DFT results

gas-phase dissociation 4-FC6H4NH2 → C6H6N (SMILES Nc1cc[c]cc1) + F, parent molecule: 4-fluoroaniline by ωB97M-V//ωB97X-D3(BJ) (remark: not checked against measurements) → ΔE_diss(0 K) 5.51 eV